DFT results

HSE06 + SOC gives free carriers (electrons) in tetragonal ordered Mg0.5Hg0.5Te [I-42d, tetragonal] a maximum power factor divided by relaxation time at 300 K of 1.4 ×10¹⁰ W/(m K² s), a maximum power factor divided by relaxation time at 600 K of 3.7 ×10¹⁰ W/(m K² s) and a maximum power factor divided by relaxation time at 900 K of 7.3 ×10¹⁰ W/(m K² s).

r2SCAN + SOC gives free carriers (electrons) in hexagonal ordered WSe0.5S1.5 [P-6m2, hexagonal] (remark: The undoped crystal's own electrons and holes change the coefficient by 10 μV/K or more up to 10¹⁸ per cm³ at 900 K, and the second set's often at heavier doping and lower temperature too. Those values hang on the gap, and on giving electrons and holes the same relaxation time. r2SCAN usually makes a gap too narrow. HSE06 gives these bands a gap of 1.14 eV) a S (900 K, doping 1e+18 cm⁻³) of -505 μV K⁻¹, a S (900 K, doping 1e+19 cm⁻³) of -517 μV K⁻¹, a S (900 K, doping 1e+20 cm⁻³) of -324 μV K⁻¹ and a S (900 K, doping 1e+21 cm⁻³) of -144 μV K⁻¹.